With PBEsol on HSE06 geometries, we obtain for a Cd_Zr center in monoclinic zirconia (charge -1, spin 1/2, about C1 symmetry, nucleus: Zr with 7 O at 2.10 to 2.17 Å, 2.1 Å from the atom with the most spin) (remark: this charge is never the stable one) a ⁹¹Zr quadrupole coupling constant CQ of -35.6 MHz and a Voronoi spin population of the atom of -0.014 electrons.